[HISS] trivalent germanium center (three Ge-Ge back bonds) plus added chlorine near the (001) Ge/Al2O3 boundary, depth 0.3 Å in the Ge, upper (001) face against Al2O3, interface 1 (remark: one site in one model; includes a wider rearrangement of the stack; the site was built around H, so may be tight; a lower structure may be missing; the passivant also bonds to other atoms; not checked against measurements): passivation energy E_pass vs. molecular Cl2 (EF = Ev + Eg/2 of Ge, exothermic if negative) = 0.14 eV, ΔE_pass (from HCl, 1/2 H2 released, EF at Ge midgap, negative if exothermic) = 1.16 eV
[HISS] Cl-decorated O vacancy close to the interface of HfSiO4 on Si(001), interface 1 (upper Si(001) against HfSiO4) + 0.4 Å into a-HfSiO4 (remark: one site in one model; not checked against measurements): passivation energy E_pass vs. molecular Cl2 (EF = Ev + Eg/2 of Si, exothermic if negative) = -1.43 eV, ΔE_pass (from HCl, 1/2 H2 released, EF at Si midgap, negative if exothermic) = -0.41 eV
[DFT (r2SCAN)] Si dangling bond (backed by three Si) with added Cl near the interface of SiO2 on Si0.75Ge0.25(001) strained to Si, z = 0.8 Å into Si0.75Ge0.25, with z = 0 at interface 2 (remark: one site in one model; the site was built around H, so may be tight; a lower structure may be missing; not checked against measurements): passivation energy referenced to molecular Cl2 (negative = exothermic, EF at mid-gap of Si0.75Ge0.25) = -2.15 eV, passivation ΔE (exothermic negative) for reaction with HCl giving off 1/2 H2, Fermi level at gap center of Si0.75Ge0.25 = -1.18 eV